Computed values

[r²SCAN] NbFe3Ga2 (space group C2/m): formation energy = -0.09 eV per atom
[r²SCAN] NbFe2Pt8 (space group C2/m): Nb 4d PDOS at E_F (states/eV/Nb atom) = 0.80, Fe 3d PDOS at E_F (states/eV/Fe atom) = 0.60, Pt 5d PDOS at E_F (states/eV/Pt atom) = 0.52
[r²SCAN] MnPdRh2S8 (space group P2/m): plasma frequency ω_p = 2.62 eV, RMS Fermi velocity = 3.03 ×10⁵ m/s, ρλ = 23.4 ×10⁻¹⁶ Ω m², plasma frequency along the direction where it is lowest = 2.32 eV, plasma frequency along the direction where it is highest = 2.92 eV, ρλ along the most favorable axis = 19.1 ×10⁻¹⁶ Ω m²
[r²SCAN] TlAgSnS3 (space group Pnma): mean energy of the filled tin 5s states measured from the valence band edge = -8.31 eV, Sn 5p PDOS per atom integrated over occupied states = 2.0, S 3p PDOS per atom integrated over occupied states = 4.7, mean energy of the filled sulfur 3p states measured from the valence band edge = -2.84 eV